Calculated properties

Bi₂B₆O₉ in C2 / r2SCAN+rVV10 / atomic volume 13.6 Å3/atom
Bi2IrO5 in Pc / r2SCAN+rVV10 / atomic volume 13.8 Å3/atom